* HfTiC$_2$, (100) surface slab, approx. thickness: 10 Å, orientation: {110} (parent cubic basis), substitution: Cr for outermost Ti: HISS density of states within about 0.2 eV of the Fermi energy 0.100 states/eV per atom, spin polarization near the Fermi level 49.87 %, highest spin moment of any atom 2.594 μB
* HfSn$_2$S$_4$Se$_2$ [C2/m], isolated sheet, layer count 2: rVV10 cleaving energy 0.4 J/m2
* (1 1 0) FeRhPd surface [P4/nmm], 7.6 Å thin film: HSE06 (remark: doubtful: it includes the strain energy of another functional's geometry) surface energy per unit area 1.8 J/m2
* Ag$_2$SiSeTe$_2$ [Cm], Si-site Al (Al$_{\mathrm{Si}}$), 1 of 6 replaced: r2SCAN cell length a 7.532 angstrom, cell length b 13.05 angstrom, lattice parameter c 6.948 angstrom, mean dopant-site bond length (CN = 4) 2.521 angstrom, volume change per atom 0.142 %